r2SCAN + T-matrix and Boltzmann transport gives substitutional W on the Al site (W(Al)) in wurtzite AlN (P6₃mc, hexagonal) (charge state +2, 1 unpaired electron, free-carrier scattering neglected, defect concentration 1×10²⁰ cm⁻³, directionally averaged) (remark: this method missed its lab check on dopants that give free carriers; the defect's scattering is probably a little low; leaves out scattering by the defect's spin or reorientation; the force constants are rough) a lattice thermal conductivity reduction at 300 K of 74 % and a 1/κ_defective − 1/κ_pristine at 300 K of 8.1 m K/kW.

HISS gives a regular As-As bond with added N near the interface of Al2O3 on As-terminated In0.5Ga0.5As(001) (1.2 Å into the In0.5Ga0.5As from interface 1, the upper As-terminated (001) face of In0.5Ga0.5As against Al2O3) (remark: one site in one model; includes a wider rearrangement of the stack; not checked against measurements) a binding energy Eb referenced to an isolated N atom, positive for a bound state, with the defect charge unchanged at +1 of 3.52 eV, a binding energy Eb referenced to an isolated N atom, positive for a bound state, with the defect charge unchanged at 0 of 3.37 eV, a binding energy relative to an isolated N atom (positive if bound) with the Fermi level at the valence band maximum of In₀.₅Ga₀.₅As of 3.52 eV and a nitrogen binding energy referenced to the isolated atom (Fermi energy at the center of the In₀.₅Ga₀.₅As bandgap, positive if favorable) of 3.37 eV.

detailed balance with unit sticking on rev-vdW-DF2 predicts that SiCl₂I₂/CoSi₂(110) with mixed Co/Si termination (remark: this method missed its lab check on binding energies) has a base-10 logarithm of the desorption rate constant in s⁻¹ at 200 °C of 7.3, a base-10 logarithm of the desorption rate constant in s⁻¹ at 300 °C of 9.0 and a base-10 logarithm of the desorption rate constant in s⁻¹ at 400 °C of 10.1.

PBEsol ΔSCF on r2SCAN+rVV10 geometries predicts that a C atom (in a molecule with no bond to the surface; bonded to 3 H and Si; one of 3 alike) of intact adsorbed SiMe3F on amorphous SiO2 with 4.1 OH per nm² (coverage 0.69 per nm²) (remark: not checked against measurements; one small patch, and a learned potential made the glass; the surface is metastable, as it has a lower form) has a core-level C 1s binding-energy shift (relative to C bonded to 3 H and Si in gaseous SiMe3F) of -0.86 eV.

ωB97M-V/SMD//B3LYP-D4 gives the first transition state in the aqueous cleavage of the Si-O bond of SiF3-OGa(OH)2(H2O) (a cluster model of a silicate of Ga) by water (helped by H3PO4) (3 further explicit waters, etchant at 1 mol/L, associative path; at this point: Si-O forms) a Si-O WBO (bond to leaving group) of 0.83, an IAO partial charge of the central Si of 2.05 e, an IAO charge on the leaving O of -1.01 e and a Wiberg index of the developing Si···O bond of 0.22.

harmonic transition-state theory on optB88-vdW//rev-vdW-DF2 gives the elementary step CH₃CH₂I* → CH₃CHI* + H* on CO-covered Mo(110) with 10.7 preadsorbed CO per nm² (supercell area of 1.12 nm²) (remark: the same calculation in rev-vdW-DF2 missed its lab check on clean surfaces' barriers) a log10(k1/s⁻¹), forward step, T = 200 °C of -3.7, a log10(k1/s⁻¹), forward step, T = 300 °C of -0.9, a log10(k1/s⁻¹), forward step, T = 400 °C of 1.0 and a log10 of the probability of reaction per impinging gas molecule at 300 °C, provided the layer does not block it of -15.4.

ωB97X-D3(BJ) gives gaseous VCl3(OSiMe3)⁻ (triplet, anion of: trichloro(trimethylsiloxo)vanadium) a ZPVE of 3.251 eV.

LAK on r2SCAN geometries predicts that an H atom (of a hydroxyl; nearest O at 0.970 and 2.08 Å; its O has In at 2.17 Å (which has 6 O), In at 2.18 Å (6 O), Zn at 2.19 Å (4 O)) at an O vacancy holding two H (charge +2; as one H on metal and a hydroxyl; the missing O was bonded to 1 In and 3 Zn; nearest metals Zn at 1.7 Å, In at 1.9 Å, Zn at 2.2 Å, Zn at 2.7 Å and In at 3.3 Å) in amorphous indium-zinc oxide (1:2 In:Zn) (remark: such values missed their lab check, which had only other elements; a learned potential made the glass) has a ²H quadrupole coupling constant C_Q of 0.287 MHz and an EFG asymmetry parameter η of 0.04.